DFT results

revPBE+D3(BJ) gives a neutral vacancy on the Sn sublattice (VSn) in GeSiCSn in R3m, no. 160 (relative to the pure elements, supercell of 28 atoms) (remark: doubtful: it includes the strain energy of another functional's geometry) a formation energy of 3.77 eV.

PBE predicts that a 2D slab of PbSO3 has an electron affinity of 2.18 eV.

PBEsol predicts that a (10-10)-oriented MnPdGe surface in P-62m, no. 189 (4.1 Å thick) has a work function of 4.51 eV.

WC gives a (110)-oriented B2 TiZn surface (10.9 Å thick) (remark: doubtful: it includes the strain energy of another functional's geometry) a surface energy of 2.09 J/m2.

PBEsol predicts that SiP2O7 in P21/c, no. 14 has a formation energy of -2.37 eV/atom.

LAK gives ZrNb3C2N2 in P3m1 a density of states within about 0.4 eV of the Fermi level of 0.343 states/eV per atom.

PBEsol predicts that a (100)-oriented W2MoGe2Si4 surface in Fmm2, no. 42 (6.9 Å thick) has a density of states within about 0.2 eV of the Fermi level of 0.662 states/eV per atom.

MACE-MPA-0+D3(BJ) (machine-learned potential) gives a (010)-oriented In2GaP2As surface in Imm2, no. 44 (18.4 Å thick) a surface energy of 0.86 J/m2.